Task: estimate the r²SCAN result for Cs2SrMg2S4 [C2/m].
Answer: average distance from the Mg site to its 4 nearest neighbors 2.477 Å

Q: What does r²SCAN give for MgZn2Ge3As6 [C2, #5]?
A: The average distance from the Mg site to its 4 nearest neighbors is 2.543 Å.

Q: What does r²SCAN give for Mg3AsBr3 [Pm]?
A: The average distance from the Mg site to its 4 nearest neighbors is 2.589 Å.

Task: estimate the HSE06 result for CdHg2MgS4 [Cm, #8].
Answer: average distance from the Mg site to its 4 nearest neighbors 2.464 Å

Task: estimate the r²SCAN result for Mg2Si2P3Sb [C2].
Answer: average distance from the Mg site to its 4 nearest neighbors 2.619 Å